| Formula | Space group | System | Method | Remark | Result |
|---|---|---|---|---|---|
| B2 YAu | Pm-3m | r2SCAN structure | PBEsol | - | ρ₀λ product (constant mean free path approximation) 12.3 ×10⁻¹⁶ Ω m² |
| tetragonal KNb4O6 | P4/mmm | r2SCAN structure | HSE06 | - | ρλ along the a axis at constant λ 24.3 ×10⁻¹⁶ Ω m²; (ρ₀λ)_c, constant mean free path 21.2 ×10⁻¹⁶ Ω m²; resistivity × mean free path (constant MFP, based on direction-averaged conductivity) 23.2 ×10⁻¹⁶ Ω m² |
| TiNiSi-type LaPtSn | - | r2SCAN structure, axes b < a < c | r2SCAN | - | ρλ along the a axis at constant λ 28.9 ×10⁻¹⁶ Ω m²; product of bulk resistivity and electron mean free path for current along b, with constant mean free path 13.2 ×10⁻¹⁶ Ω m²; (ρ₀λ)_c, constant mean free path 28.3 ×10⁻¹⁶ Ω m²; resistivity × mean free path (constant MFP, based on direction-averaged conductivity) 20.6 ×10⁻¹⁶ Ω m² |
| L12 HfIr3 | - | - | PBEsol | not checked against measurements | ρ₀λ product (constant mean free path approximation) 7.83 ×10⁻¹⁶ Ω m² |
| Li7Sn2 | Cmmm | r2SCAN structure, axes c < a < b | r2SCAN | - | ρλ along the a axis at constant λ 54.6 ×10⁻¹⁶ Ω m²; product of bulk resistivity and electron mean free path for current along b, with constant mean free path 133 ×10⁻¹⁶ Ω m²; (ρ₀λ)_c, constant mean free path 28.7 ×10⁻¹⁶ Ω m²; resistivity × mean free path (constant MFP, based on direction-averaged conductivity) 49.5 ×10⁻¹⁶ Ω m² |
| L21 MgNi2Sn | - | - | LAK | not checked against measurements | ρ₀λ product (constant mean free path approximation) 8.24 ×10⁻¹⁶ Ω m² |
| antiperovskite Y3SnC | - | r2SCAN structure | PBEsol | - | ρ₀λ product (constant mean free path approximation) 23.1 ×10⁻¹⁶ Ω m² |
| tetragonal Y3Ni4B4C3 | I4/mmm | r2SCAN structure | HSE06 | - | ρλ along the a axis at constant λ 16.9 ×10⁻¹⁶ Ω m²; (ρ₀λ)_c, constant mean free path 40.1 ×10⁻¹⁶ Ω m²; resistivity × mean free path (constant MFP, based on direction-averaged conductivity) 20.9 ×10⁻¹⁶ Ω m² |